Computed values

Crystal	Symmetry	System	Functional	Calculated band-gap energy [eV]	experimental value
ScInAlN3	#156	at 2 gigapascals	HSE	2.9	-
LiBeP	P4/nmm	+1.5% uniaxial strain along [001], other dimensions held	HSE06@PBE	1.9	-
SnGe7As8Se8	#3	-	LDA	1.2	-
MgTe	#166	under uniaxial strain of +1% in the [11-20] direction	DSH	3.4	unstrained MgTe (phase not stated): band gap = 3.49 eV
TaIrRhIn	#119	at the lattice parameters of ZrIrRhIn	HSE	0.0	-
Hg2CdTe3	#44	-	HSE	0.4	-
In3NAs2	#156	under uniaxial strain of -3% in the [0001] direction	HSE	0.0	-
SrCaPt3Zn	R3m	+1.5% uniaxial strain along [1-100], other dimensions held	LDA	0.0	-
SrBi2O6	#162	-	PBEsol+D3	1.2	optical gap = 1.93 eV (diffuse reflectance)
4H-Au	-	-	r2SCAN+rVV10	0.0	Au (phase not stated): band gap = 0 eV (a metal, no gap)
wurtzite CdO	#186	(10-10) in-plane biaxial strain of +1.5%	HISS	1.8	unstrained CdO (phase not stated): band gap = 0.84 eV (100 K, indirect, thermoreflectance)
half-Heusler TaPtGa	-	-	MS2	1.0	-
Hf2ZrPt3Ni3Zn3	#44	-	GGA-PBEsol	0.0	-
InGa6P7	Imm2	+1.6% biaxial strain in the (001) plane	r²SCAN	1.6	-
Cd2HgS2Se	#44	-	r²SCAN	0.7	-
RbAu3Se2	#164	-	HSE	2.6	-
W2N	P63/mmc	+1.6% biaxial strain in the (0001) plane, other dimensions held	BLYP	0.0	-
Hf3Te2SH3Br3	#8	-	r2SCAN+D3(BJ)	2.0	-
La2Ag3In	#8	-	HSE	0.0	-
Ba2MgP2	#36	-	GGA-PBEsol	0.9	-
Ba3CaSe4	#65	-	PBEsol0+SOC	3.1	-
InAl4Sb5	#44	+3% biaxial strain parallel to (001), zero out-of-plane strain	GGA-PBEsol	0.6	-
Cd5HgSe4Te2	#156	-	LDA	0.0	-
In4RhCu	#97	-	HSE	0.0	-
InScAl2Sb4	#82	at the lattice parameters of InGaAl2Sb4	HISS	1.7	-
MgZrAu2Si2	#187	-	GGA-PBEsol	0.0	-
BeCdSe2	#122	-	PBEsol+D3	1.7	-
TlSbF4	#5	(001) in-plane biaxial strain of -1%	WC	4.3	-
Hf3TiIn	#44	under uniaxial strain of +2% in the [100] direction	TPSS	0.0	-
Ba4Cl3FAt4	I-42m	-	DD-RSH-CAM	5.1	-
HfTaB4	#47	-	HSE	0.0	-
CsCl-type KH	#221	(001) in-plane biaxial strain of +2.4%	HSE	3.1	-